bare Si(001) slab with the (2×1) reconstruction, band of the twist of SiH2 bonded to Cl and Si (one mode per cell) at the reacting site after the step SiH3Cl(g) → SiH2Cl* + H* (at the two atoms of one dimer (bare Si and bare Si)), simulation cell of 2.4 nm²; DFT (PBEsol) (remark: not checked against measurements; the product may have lower forms); integrated IR absorption intensity per cell, polarised along the surface normal 0.7 km/mol